DFT results

Al6N2P3Sb (Pm) was studied in LDA (remark: doubtful: it includes the strain energy of another functional's geometry), where its E_f equals -0.62 eV/atom.
Within HSE06, Sr2AgPd3Al4 (P-4m2) is found to have an electronic density of states near the Fermi level (within about 0.2 eV) of 0.396 states/eV per atom.